First-principles data

crystal & symmetry & method & remark & enthalpy of formation [eV atom⁻¹] \\
\hline
Ag₇Pb & Fm3̄m & DFT (LDA) & - & 0.06 \\
Hf₃Zr₂RuN₆ & P3m1 & PET-OMAD-S (machine-learned potential) & - & -1.42 \\
Nb₄Co₃Ni₃Cu₂ & Pm & DFT-HSE06 & - & 0.20 \\
CrPt₂ & Cmcm & DFT-PBEsol & - & -0.17 \\
InAl₃BN₅ & Cm & SCAN & doubtful: it includes the strain energy of another functional's geometry & -1.09 \\
LaCdPS & R3̄m & WC & doubtful: it includes the strain energy of another functional's geometry & -1.19 \\
Ca₄HgTe₄S & Immm & DFT-r2SCAN & - & -1.56 \\
Ga₄Al₃SbAs₆ & R3m & DFT-HSE06 & - & -0.47 \\